First-principles data

UFe4C4 (I4/m) by LDA+SOC -> density of states within about 0.2 eV of the Fermi energy 1.310 states/eV per atom, maximum local spin moment 0.059 Bohr magnetons, largest single-atom μ_orb (magnitude) 0.032 Bohr magnetons
CTi2 (P-3m1), constrained to the CV2 lattice by MS0 -> density of states within about 0.2 eV of the Fermi energy 0.534 states/eV per atom, average v_F 3.262 10⁵ m/s
Hf6NO (R-3), under 3 GPa pressure by DFT-r2SCAN -> density of states within about 0.2 eV of the Fermi energy 0.409 states/eV per atom
Zr2FeGaC (P4/mmm) by DFT-PBEsol (remark: not the ground state) -> density of states within about 0.2 eV of the Fermi energy 0.648 states/eV per atom, DOS spin polarization near E_F 8.44 %, maximum local spin moment 1.502 Bohr magnetons
CaCuAl4Ge2 (R-3m) by AM05 -> density of states within about 0.2 eV of the Fermi energy 0.207 states/eV per atom
iron digermanide (C2/m) by HSEsol -> density of states within about 0.2 eV of the Fermi energy 0.244 states/eV per atom, DOS spin polarization near E_F -8.22 %, maximum local spin moment 1.759 Bohr magnetons; vs measured: FeGe2 (I4/mcm): ordered moment 1 μB (for Fe, 4.2 K, approximate)
Rb2NbI6 (Fm-3m) by DFT (LDA) -> density of states within about 0.2 eV of the Fermi energy 1.014 states/eV per atom
PuGe2 (P6/mmm) by DFT-PBEsol (remark: not the ground state) -> density of states within about 0.2 eV of the Fermi energy 2.436 states/eV per atom, average v_F 1.165 10⁵ m/s, DOS spin polarization near E_F 79.36 %, Voigt–Reuss–Hill shear modulus 24.84 GPa, isotropic Young's modulus in the Voigt–Reuss–Hill (VRH) scheme 67.23 GPa, elastic modulus C11 122.8 GPa
tin selenide (Pm-3m) by DFT-r2SCAN -> density of states within about 0.2 eV of the Fermi energy 0.481 states/eV per atom
SrLi2Ag (Cmcm) by DFT-PBEsol (remark: doubtful) -> density of states within about 0.2 eV of the Fermi energy 0.476 states/eV per atom
Cd2SnCuS4 (Imm2) by DFT (LDA) -> density of states within about 0.2 eV of the Fermi energy 0.329 states/eV per atom
Nb7Pt (I4/mmm) by LDA (VWN) -> density of states within about 0.2 eV of the Fermi energy 0.819 states/eV per atom